First-principles data

silica (Pna2₁), under uniaxial strain of -1.5% in the [001] direction
functional: PBE
electron effective mass m*: 0.55 m0
experiment: SiO2 (amorphous): electron mass = 0.5 m_e (film, tunnelling effective mass, thermally grown thin oxide, Fowler-Nordheim tunnelling)